Simulation summary

(112̄6)[11̄00] STGB in hcp Os by r2SCAN meta-GGA -> minimum Os-Os distance 2.49 Å